DFT results

HSE predicts that antifluorite Li2Te [Fm-3m] has a computed E<sub>g</sub> (direct) of 4.03 eV.

GGA-PBE gives fcc Ir [Fm-3m] a rigidity modulus μ of the isotropic aggregate of 221 GPa, a polycrystalline Young's modulus E of 548 GPa, a polycrystalline Poisson's ratio ν of 0.239, an elastic constant C<sub>11</sub> of 586 GPa, an elastic constant C<sub>12</sub> of 232 GPa and an elastic constant C<sub>13</sub> of 232 GPa. In the lab, it shows a shear modulus of 221 GPa (fcc), a Young's modulus of 527 GPa (fcc, 293 K, dynamic), a Poisson's ratio of 0.26 (fcc, 293 K), a C11 of 580 GPa (fcc, 298 K) and a C12 of 242 GPa (fcc, 298 K).